Task: estimate the r²SCAN on HSE06 geometries result for O-site Te (Te_O) in monoclinic hafnium(IV) oxide (charge +1, spin 1/2, on the O site with 3 Hf at a mean 2.08 Å, about C1 symmetry, nucleus: O with 3 Hf at 2.04 to 2.29 Å, 2.63 Å from the atom with the most spin) (remark: this charge is never the stable one).
Answer: quadrupole coupling eQVzz/h of ¹⁷O -0.55 MHz and net spin on the atom (in its Voronoi cell) 0.105 electrons

Task: estimate the r²SCAN molecular dynamics result for one impact of a neutral 25 eV Ar atom on clean Ru(0001) (incident along the normal, on a line that passes 0.77 Å from Ru at the top and 1.30 Å from Ru 2.0 Å below the top, slab at 0 K, depths below the host's highest atom, negative above it) (remark: one trajectory, not a mean).
Answer: gain in potential energy (at 147.8 fs) 8.41 eV and gain in potential energy (at 273.8 fs) 5.34 eV